When the (010) surface plane of HfZr2Rh2NiAl3 (#38) (film 6.1 angstroms in thickness) is calculated with HSE06 (remark: doubtful), the density of states within about 0.2 eV of the Fermi level is 0.734 states/eV per atom. We ran r2SCAN on the (110) surface plane of Fe4Pt5 (#139) (film 22.7 angstroms in thickness) and found that its density of states within about 0.2 eV of the Fermi level is 0.765 states/eV per atom, its spin polarisation near the Fermi level is -52.60 % and its largest spin moment on one atom is 3.451 μB. We ran HSE06 on the (11-20) surface plane of Zr4GaPN2 (#187) (film 6.6 angstroms in thickness) and found that its density of states within about 0.2 eV of the Fermi level is 0.375 states/eV per atom. We ran optB88-vdW on the (001) surface of Pd5Se2 (C2/c) (8.2 Å film) and found that its density of states within about 0.2 eV of the Fermi level is 0.653 states/eV per atom. When the (11-20) surface plane of Sc4PtAu2Zn (#166) (film 9.4 angstroms in thickness) is calculated with r2SCAN+SOC, the density of states within about 0.2 eV of the Fermi level is 0.793 states/eV per atom. We ran LDA on CsGaP (#71) and found that its density of states within about 0.2 eV of the Fermi level is 0.281 states/eV per atom. When the (110) surface plane of NbMnCoGa (#216) (film 4.2 angstroms in thickness) is calculated with LDA, the density of states within about 0.2 eV of the Fermi level is 1.116 states/eV per atom, the spin polarisation near the Fermi level is -52.02 % and the largest spin moment on one atom is 1.881 μB. We ran PBEsol on the (001) surface plane of TaRh (#10) (film 11.3 angstroms in thickness) and found that its density of states within about 0.2 eV of the Fermi level is 0.864 states/eV per atom. When the (010) surface of TaRhGe (Pnma) (5.7 Å film) is calculated with PBEsol, the density of states within about 0.2 eV of the Fermi level is 0.814 states/eV per atom. When a (101) thin film of Mg2Pt4Pd2B (parent-cubic {111} orientation, thickness of about 9 Å, with replacement of the outermost magnesium by cadmium) is calculated with HSE06 (remark: doubtful), the density of states within about 0.2 eV of the Fermi level is 0.311 states/eV per atom. We ran HSE06 on the (110) surface plane of NiAgAl2 (#123) (film 8.2 angstroms in thickness) (remark: doubtful) and found that its density of states within about 0.2 eV of the Fermi level is 0.336 states/eV per atom. When the (001) surface plane of Pd2Ag5 (#15) (film 3.7 angstroms in thickness) is calculated with HSE06, the density of states within about 0.2 eV of the Fermi level is 0.336 states/eV per atom. We ran r2SCAN+SOC on the (11-20) surface of Zn2InSb2 (P-3m1) (6.5 Å film) and found that its density of states within about 0.2 eV of the Fermi level is 0.351 states/eV per atom. When the (001) surface plane of Ti3Ga (#59) (film 10.2 angstroms in thickness) is calculated with optB88-vdW, the density of states within about 0.2 eV of the Fermi level is 1.026 states/eV per atom. When RbO2 (#15) is calculated with TASK, the density of states within about 0.2 eV of the Fermi level is 1.871 states/eV per atom. When La3Ir2PtSn3 (#189) is calculated with r2SCAN, the density of states within about 0.2 eV of the Fermi level is 0.468 states/eV per atom. When the (001) surface plane of NiTi martensite (film 18.6 angstroms in thickness) is calculated with rMS-RPBEl, the density of states within about 0.2 eV of the Fermi level is 0.629 states/eV per atom. We ran PBEsol on the (11-20) surface plane of HfZr2NbN4 (#160) (film 6.4 angstroms in thickness) and found that its density of states within about 0.2 eV of the Fermi level is 0.478 states/eV per atom. We ran r2SCAN on the (001) surface plane of Pd8InSn2 (#71) (film 18.2 angstroms in thickness) (remark: doubtful) and found that its density of states within about 0.2 eV of the Fermi level is 0.325 states/eV per atom. When the (10-10) surface plane of SnAs (#194) (film 10.3 angstroms in thickness) is calculated with HSE06 (remark: doubtful), the density of states within about 0.2 eV of the Fermi level is 0.352 states/eV per atom. We ran r2SCAN+SOC on the (100) surface plane of Ta2WTiC4 (#119) (film 4.4 angstroms in thickness) (remark: doubtful) and found that its density of states within about 0.2 eV of the Fermi level is 0.342 states/eV per atom. When the (110) surface plane of Ta2WMo (#123) (film 9.1 angstroms in thickness) is calculated with PBEsol, the density of states within about 0.2 eV of the Fermi level is 0.850 states/eV per atom. When the (11-20) surface plane of Sc2Pd3Sn2 (#160) (film 4.5 angstroms in thickness) is calculated with LDA, the density of states within about 0.2 eV of the Fermi level is 0.595 states/eV per atom. When the (101) surface plane of La4Sc (#139) (film 7.2 angstroms in thickness) is calculated with HSE06, the density of states within about 0.2 eV of the Fermi level is 1.309 states/eV per atom. We ran SCAN+rVV10 on the (110) surface of MoPt8 (I4/mmm) (11.8 Å film) and found that its density of states within about 0.2 eV of the Fermi level is 0.978 states/eV per atom. We ran PBEsol on RbTmO2 (#166) and found that its density of states within about 0.2 eV of the Fermi level is 1.542 states/eV per atom, its mean Fermi velocity is 0.339 10⁵ m/s, its spin polarisation near the Fermi level is -100 % and its largest spin moment on one atom is 1.801 μB. We ran BEEF-vdW on the (110) surface plane of YZrZn2 (#225) (film 4.8 angstroms in thickness) (remark: doubtful: the average over energy may be far from the value at the Fermi level itself, and can even change the other way) and found that its density of states within about 0.2 eV of the Fermi level is 1.261 states/eV per atom. When the (110) surface plane of NbVMn2 (#123) (film 4.1 angstroms in thickness) is calculated with vdW-DF2 (remark: doubtful), the density of states within about 0.2 eV of the Fermi level is 1.227 states/eV per atom, the spin polarisation near the Fermi level is -21.73 % and the largest spin moment on one atom is 0.949 μB. When a (100) film of CaMg2Cu4 (about 13 Å thick (on the ordered crystal's own axes), with Ag for the outermost Cu) is calculated with HSE06, the density of states within about 0.2 eV of the Fermi level is 0.344 states/eV per atom. When the (001) surface plane of Ta4In (#87) (film 5.2 angstroms in thickness) is calculated with WC (remark: doubtful), the density of states within about 0.2 eV of the Fermi level is 1.110 states/eV per atom. We ran BLYP on a (010) film of CoPt3Ni3 (about 7 Å thick (on the ordered crystal's own axes), with Au for the outermost Pt) and found that its density of states within about 0.2 eV of the Fermi level is 1.327 states/eV per atom, its spin polarisation near the Fermi level is -66.19 % and its largest spin moment on one atom is 1.897 μB. We ran HSE06 on the (11-20) surface plane of Co2PdNi (#187) (film 3.8 angstroms in thickness) and found that its density of states within about 0.2 eV of the Fermi level is 0.251 states/eV per atom, its spin polarisation near the Fermi level is -3.97 % and its largest spin moment on one atom is 2.353 μB.